DFT results

[r²SCAN] CsSiP2O7F [P21, monoclinic]: lattice parameter a = 4.561 Å, unit cell dimension b = 8.077 Å, lattice parameter c = 9.638 Å
[r²SCAN] Ba2InGaO5 [Ima2, orthorhombic] (remark: doubtful): hole eff. mass (directional harmonic avg.) = 0.714 m₀
[BEEF-vdW] FeCo2Pt [I-4m2, tetragonal]: DOS within ~0.2 eV of E_F = 0.881 states/eV per atom, average electron speed at the Fermi level = 3.257 10⁵ m/s, DOS spin polarization near E_F = -65.05 %, maximum local spin moment = 2.792 μ_B
[GGA-PBEsol] Ba3Ti2O6 [I4/mmm, tetragonal], (101) face, 7.8 Å film: E_vac − E_F = 1.76 eV
[HSE] eta-Ti4Cu2O, Mo(Ti) center (16-fold site), 1 in 16: total spin magnetic moment of the cell = 6.492 μ_B, maximum local spin moment = 0.535 μ_B
[r²SCAN] Pd8ON15 [P1, triclinic], middle pair: energy change ΔE on forming the pair from isolated defects = -0.059 eV
[HSE] Co3Zn [P4/mmm, tetragonal], (110) face, 3.6 Å film: computed VBM–CBM gap = 0.00 eV
[r²SCAN] W2Pt4Ni3 [C2/m, monoclinic], (001) face, 15.1 Å film: DOS within ~0.2 eV of E_F = 0.587 states/eV per atom
[GGA-PBEsol] Ga2B3N3As2 [Cm, monoclinic], Ge(As) center (3-fold site), 16.7% Ge: DOS within ~0.4 eV of E_F = 0.112 states/eV per atom
[HSE] InSbSe2 [R-3m], (10-10) surface, 9.6 Å film: CBM depth below vacuum = 3.99 eV
[GGA-PBEsol] Zr6N5O [C2/m, monoclinic]: polycrystalline shear wave velocity = 4.362 km/s, θ_D from elastic constants = 634.2 K
[BLYP] TiMnCo4 [F-43m, cubic], neutral Ti(Mn) center, 24-atom cell (remark: doubtful): DOS within ~0.4 eV of E_F = 1.247 states/eV per atom, DOS spin polarization near E_F = -34.30 %, total spin magnetic moment of the cell = 23.97 μ_B, maximum local spin moment = 3.259 μ_B
[optB88-vdW] BaMg2AuZn [I4mm], (100) surface, 6.7 Å film (remark: doubtful): DOS within ~0.2 eV of E_F = 0.690 states/eV per atom
[HSE] Rb3K2CuSb2 [R-3m]: computed largest gap near E_F = 1.441 eV, computed HOMO-LUMO gap = 1.441 eV
[MACE-MPA-0 (machine-learned potential)] Sn7Ge3Si4 [P1], neutral Si vacancy (site 1 of 4), 42-atom cell, from the pure elements (remark: doubtful: a label or description may not fit the structure that was computed): formation energy E_f = -0.42 eV
[GGA-PBEsol] La2AuGe [P21/m], neutral La-on-Au antisite, 32-atom cell: DOS within ~0.4 eV of E_F = 0.939 states/eV per atom